* titanium nitride in Fm-3m, uniaxial tension along [100] superimposed on a constant hydrostatic pressure of 8 GPa, other stress components relaxed, stress and strain relative to the hydrostatic state: r2SCAN σ_true at 1% tensile strain 6.26 GPa, σ_true at 2.5% tensile strain 14.2 GPa, σ_true at 5% tensile strain 24.6 GPa, σ_true at 7.5% tensile strain 32.2 GPa